amorphous InGaZnO4 (cooled at 270 K/ps), In atom (bonded to 6 O at 2.05 to 2.32 Å), defect-free, quenched sample 6; LAK on r²SCAN geometries (remark: such values missed their lab check, which had only other elements; a learned potential made the glass); ¹¹⁵In quadrupole coupling C_Q (eQV_zz/h): 178 MHz
[AlMe2Cl]2 adsorbed on α-cristobalite SiO2(101) with 4.9 single silanols per nm², coverage 0.61 per nm², intact; r²SCAN+rVV10 (remark: this method missed its lab check; partly dissociated, with a bond stretched by over 18%); electronic adsorption energy ΔE_ads, exothermic negative: -0.97 eV
CH3CH* dissociation to CH3C* + H* at the (0001) surface of ruthenium; harmonic transition-state theory on r²SCAN+rVV10//rev-vdW-DF2 (remark: the same calculation in rev-vdW-DF2 missed its lab check on barriers); log10 of the forward rate coefficient in s⁻¹ at 200 °C: 13.0; log10 of the forward rate coefficient in s⁻¹ at 300 °C: 13.1; log10 of the forward rate coefficient in s⁻¹ at 400 °C: 13.1; log10 k_b (s⁻¹ per site, unit coverages) at 300 °C: 5.3
gas-phase dissociation Hf(OEt)2⁺ → Hf(OEt) + OEt⁺ (rearranged); ωB97M-V//ωB97X-D3(BJ) (remark: not checked against measurements); ΔE_diss(0 K): 5.17 eV
baddeleyite-type HfO2, Ti atom occupying a Hf lattice site (Ti_Hf), charge +1, spin 1/2, about C1 symmetry, nucleus: O with 3 Hf at 2.05 to 2.12 Å, 2.73 Å from the atom with the most spin; r²SCAN on HSE06 geometries; eQV_zz/h at the ¹⁷O nucleus: -0.55 MHz; spin density integrated over the atom's Voronoi cell: 0.036 electrons
GaAs, vacancy–Si defect pair (V_Ga–Si_Ga), charge -2, atom: As with 3 Ga at 2.42 Å, 2.2 Å from the defect; r²SCAN; net Bader charge on As in the ground state: -0.53 e; change in As Bader charge relative to the perfect crystal: 0.14 e
α-Ti in P63/mmc, B migration by the interstitial mechanism, path: the lowest for long-range travel within one plane; PBEsol (remark: this method missed its lab check); lowest principal value of the elastic dipole difference, saddle point minus orientation-averaged ground state (positive = expansive): -11.9 eV; intermediate principal component of the activation elastic dipole, saddle point minus orientation-averaged ground state (positive if it expands the crystal): 2.9 eV; highest principal value of the activation elastic dipole tensor (saddle point minus orientation-averaged ground state, positive for expansion): 4.6 eV
gas-phase reaction [V(OMe)4]2 → 2 V(OMe)4; PBE0-D3(BJ) (remark: not checked against measurements; a ground state's spin is unsure); Δ_dissH(298 K): 96.6 kJ/mol; reaction entropy at 298 K and 1 bar: 245 J/(mol K)
the reaction H2O* + Br* → HBr* + OH* on Mo(110); harmonic transition-state theory on r²SCAN+rVV10//rev-vdW-DF2 (remark: the same calculation in rev-vdW-DF2 missed its lab check on barriers); log₁₀(k_1/s⁻¹), forward step, per site with θ = 1 for each adsorbed reactant, T = 200 °C: -1.2; log₁₀(k_1/s⁻¹), forward step, per site with θ = 1 for each adsorbed reactant, T = 300 °C: 1.2; log₁₀(k_1/s⁻¹), forward step, per site with θ = 1 for each adsorbed reactant, T = 400 °C: 2.9; log10 k_b (s⁻¹ per site, unit coverages) at 300 °C: 11.3
Ge–Te oxidation by H2O2(aq) in GeTe modeled as the GeH2(OH)-TeGeH3 cluster, 1 M etchant, 3 extra explicit solvent waters, competing path to the lowest found, oxidation in multiple steps; r²SCAN-D4/SMD//B3LYP-D4 (remark: this method missed its lab check); maximum Gibbs energy rise from the reactants or any minimum to a later transition state at 25 °C: 57.2 kJ/mol
bare, unpassivated (100) TiN, C atom (bonded to F and 2 C; one of 2 alike) of intact adsorbed hexafluorobutadiene, adsorption density 0.86 nm⁻²; r²SCAN on r²SCAN+rVV10 geometries (remark: partly dissociated, with a bond stretched by over 18%; at best metastable, as a reacted form is lower); net Bader charge of the carbon atom in the ground state: 0.55 e; net Bader charge of the core-ionized carbon atom, core-hole charge included: -0.53 e; ΔN_Bader of the adsorbate (core-hole state minus ground state, overestimates charge transfer): 0.88
monoclinic Ga2O3, Sn atom occupying a Ga lattice site (Sn_Ga), minimum-energy configuration at every charge state; r²SCAN (remark: not checked against measurements); charge-state +1 relaxation volume, Fermi level pinned to the valence band edge: 6.3 Å3; ΔV_rel (q = +1, E_F = E_C): 13.5 Å3; ∂E^f/∂ε_biax, (001) plane, tensile ε > 0, q = +1, E_F = VBM: -97 meV/%; formation energy change per unit tensile strain under [100] uniaxial stress, q = +1, E_F at the valence band maximum: -12 meV/%
amorphous In-Ga-Zn-O (In:Ga:Zn = 1:2:1), Ga atom (bonded to 4 O; 3.36 Å from the defect) at an O vacancy (charge 0; the missing O was bonded to 1 In and 2 Ga; nearest metals Ga at 1.4 Å, In at 1.7 Å, Ga at 2.9 Å, Zn at 3.3 Å and Ga at 3.4 Å); HSE06 on r²SCAN geometries (remark: such values missed their lab check; a learned potential made the glass); ⁷¹Ga QCC (C_Q): -15.9 MHz
β-Ga2O3 (C2/m) with Cl on 1.67% of the O sites (9.5×10²⁰ cm⁻³), periodic array of neutral dopants, site beside 3 Ga (1 of them tetrahedral), at the undoped r2SCAN lattice, no spin-orbit coupling; HSE06 on r²SCAN geometries (remark: not checked against measurements); band velocity at E_F normalised to the undoped value after correction for band folding by the dopant array: 1.01; unfolded spectral weight at the Fermi wave vector k_F: 98 %; Cl contribution to the band at the Fermi level: 0.9 %; projection of the pristine host band onto the atom the dopant replaces, at the Fermi surface: 0.9 %
hydrogen-passivated (2×1) reconstruction of the silicon (001) surface, outside the reaction site, reaction C2H5* → H* + C2H4(g) (β-hydride elimination; the group's β H atom goes to the Si atom that bore the alkyl) at the two atoms of one dimer (Si-C2H5 and Si-H), in-plane supercell area 2.36 nm²; r²SCAN+rVV10 (remark: not checked against measurements); energy barrier: 3.53 eV; E_a,rev (from adsorbed products): 2.00 eV
zinc blende Ge0.5Si0.5 in F-43m, C atom occupying a Si lattice site (C_Si), ordered model, charge q = 0; HSE06 (partly with r²SCAN force constants) + T-matrix and Boltzmann transport (remark: the same calculation in r2SCAN missed its lab check; the real, disordered material conducts heat much less well); phononic thermal conductivity at 300 K with 1 × 10¹⁷ defects per cubic centimeter: 133 W/(m K); lattice thermal conductivity at 300 K for a defect concentration of 1 × 10¹⁸ cm⁻³: 132 W/(m K); lattice thermal conductivity κ_l (300 K, 1e19 defects/cm³): 125 W/(m K); lattice thermal conductivity (LTC) with 1 × 10^20 defects/cm^3 at T = 300 K: 92.8 W/(m K); κ_ph (T = 300 K, n_def = 1 × 10²¹ cm⁻³): 47.2 W/(m K)
tetragonal (P42/nmc) HfO2 with Ce on 6.25% of the cation sites, stress-free, one quasi-random Hf30Ce2O64 cell; HSE06 on r²SCAN+rVV10 geometries (remark: not checked against measurements); top of the occupied states relative to that of the polar Pca2_1 phase, anion-aligned: -0.19 eV; anion-aligned conduction band edge, with the polar Pca21 phase's conduction band edge as zero: 0.05 eV
gas-phase ligand exchange Ru(CH3)Cp(CO)2 + AlH3 → RuHCp(CO)2 + AlH2(CH3); r²SCAN-D4//ωB97X-D3(BJ) (remark: not checked against measurements); Δ‡H at 298 K (singlet PES, referenced to separated reactants): 71.2 kJ/mol
wurtzite GaN with Mg on 4.17% of the cation sites and Ti on 4.17% of the cation sites, stress-free, one quasi-random Ga44Mg2Ti2N48 cell, lowest unconstrained path found for polarization reversal in 48 formula units; r²SCAN (remark: not checked against measurements); polarization switching barrier: 106.8 meV per formula unit
silicon–hydrogen bond cleavage by the HF2⁻ ion in water for silicon modeled as a Si(SiH3)F2-H cluster, 3 additional explicit water molecules, 1 M etchant, associative mechanism; PBE0-D3(BJ)/SMD//B3LYP-D4 (remark: this method missed its lab check; the change with temperature is unreliable); log10(k_Eyring/s⁻¹) per bond at 80 °C with 1 mol/L etchant: 6.4
Cr2B in I4/mcm, r2SCAN structure; HSE06 + Boltzmann transport with a constant mean free path (remark: not checked against measurements; the lattice has imaginary phonons at 295 K in one or more functionals); transverse orbital magnetoresistance Δρ/ρ at Bλ = 100 T nm (averaged over three axes): 2.0 %; transverse orbital magnetoresistance Δρ/ρ at Bλ = 1000 T nm (averaged over three axes): 40 %; orbital LMR at B × MFP = 100 T nm (mean of three axes): 1.0 %; orbital LMR at B × MFP = 1000 T nm (mean of three axes): 16 %
gas-phase reaction Zr(MeCp)(OiPr)3 → Zr(MeCp)(OH)(OiPr)2 + propene; transition-state theory on ωB97M(2)//PBE0-D3(BJ) (remark: not checked against measurements); log10(k∞/s⁻¹) at 200 °C: -15.6; log10(k∞/s⁻¹) at 300 °C: -10.5; log10(k∞/s⁻¹) at 400 °C: -6.9
gaseous Mo(acac), name: (acetylacetonato)molybdenum; B2GP-PLYP-D3(BJ)//ωB97X-D3(BJ) (remark: not checked against measurements; a ground state's spin is unsure); ionisation energy (vertical): 5.68 eV; AIE: 5.24 eV; EA (vertical): 0.35 eV; EA (adiabatic): 0.73 eV; vertical photodetachment energy of the anion: 0.97 eV
one H2S molecule on free-standing graphene with a six-atom hole (one ring) whose 6 rim atoms each carry one H, at the transition state for passing through; r²SCAN+rVV10; longest S-H bond length in the molecule: 1.337 Å; pore expansion ⟨Δr_∥⟩ (mean in-plane displacement of the nearest atoms, positive away from the guest): 0.13 angstrom; maximum displacement magnitude u_max among sheet atoms: 1.26 angstrom; energy cost of deforming the sheet: 1.29 eV; net spin moment: 0.00 Bohr magnetons